DFT results

crystal; space group; case; functional; remark; result
Ga-Zn-O in the amorphous phase (Ga:Zn at. ratio 2:1); -; "O atom (bonded to 3 Ga; to 4 Ga without the defect; 2.71 Å from the defect) at an O vacancy holding two H (charge 0; as two H on metals; the missing O was bonded to 2 Ga and 1 Zn; nearest metals Ga at 2.0 Å, Zn at 2.0 Å, Ga at 2.3 Å, Ga at 3.2 Å and Ga at 3.2 Å)"; DFT-r2SCAN; "such values missed their lab check; a learned potential made the glass"; "¹⁷O quadrupole coupling C_Q (eQV_zz/h) 4.04 MHz; asymmetry ηQ of the quadrupole coupling tensor 0.58"
bare TiN(100); -; "surface Ti atom (bonded to 5 N, and to Cl of the adsorbate; 0.1 Å below the adsorbate-free surface's top heavy atom; one of 2 alike) beside intact adsorbed AlMeCl2, coverage 0.86 per nm²"; r²SCAN ΔSCF on r²SCAN+rVV10 geometries; its lab check passed, but had no case like this; "EB(Ti 2p3/2) − EB(substrate Ti 2p3/2) 0.07 eV; Ti 2p3/2 XPS shift due to initial-state effects, measured from the substrate's own peak 0.16 eV; Ti 2p3/2 final-state shift vs. the substrate line -0.09 eV"
CH2N(CH2)CH2/Pt(111); -; -; RPBE//rev-vdW-DF2; the same calculation in rev-vdW-DF2 missed its lab check; ΔE_form with CH4, NH3 and H2 gases as the energy reference 3.74 eV
aqueous cleavage of the Ge-O bond in Ge(GeH3)2(OH)-OGeH3 (cluster model of germanium's native oxide) by H3PO4; -; 3 further explicit waters, etchant at 1 mol/L, associative path; B3LYP-D4/C-PCM; this method missed its lab check; ΔG(lower → upper point) at T = 25 °C using the barrier-determining pair from ωB97M-V 25.0 kJ mol⁻¹
substitutional fluorine impurity (F_O) in amorphous In-Ga-Zn-O of composition In:Ga:Zn = 1:3:2; -; charge +1, as a fluoride ion, with F bonded to Ga at 1.84 Å, In at 2.42 Å; DFT-r2SCAN; "a learned potential made the glass; it settled at another place or with other bonds"; "highest harmonic vibrational frequency of the defect atoms (host fixed) 507 cm^-1; Bader charge q_Bader of that F -0.80 e"
α-cristobalite SiO2(101) with 4.9 single silanols per nm²; -; "etch step (*O)SiF3 + HCl(g) + NH3(g) → *OH + NH3(g) + SiClF3(g) (HCl breaking the last Si-O back bond, with NH3 as the proton's relay; once the site has reacted with 2 HF), 1.63 nm² cell"; r²SCAN+rVV10; "this method missed its lab check on barriers; a higher saddle may lie on the way; the saddle covers only a later part of the step"; transition-state energy relative to the separated reactants -0.50 eV
dissociation of adsorbed HI into H and I on the mixed Al/Ni-terminated (110) surface of NiAl at a precoverage of 7.5 I per nm²; -; 0.94 nm² cell; harmonic transition-state theory on r²SCAN+rVV10//rev-vdW-DF2; "the same calculation in rev-vdW-DF2 missed its lab check on clean surfaces' barriers; the barrier may be too high, as the path starts above the reactants' lowest state; the layer rearranges into a higher form than its reference, and a lower one may exist"; "log10 of the rate constant of the forward reaction in s⁻¹ at 200 °C 6.1; log10 of the rate constant of the forward reaction in s⁻¹ at 300 °C 7.2; log10 of the rate constant of the forward reaction in s⁻¹ at 400 °C 8.0; log10 of the reactive sticking coefficient at 300 °C, neglecting site blocking by the layer -4.9"
HfB2; P6/mmm; (10-10) surface, AlB2-type structure, 16.3 Å slab, with a stepped cut in a cell of 4.69 × 4.69 Å at 96°, on one of the slab's two faces, for the B atom 1.69 Å below the outermost atom; DFT-r2SCAN; r2SCAN probably overstates the clean faces' magnetism; "QTAIM atomic charge -1.20 e; d_min(B-B) 1.805 Å"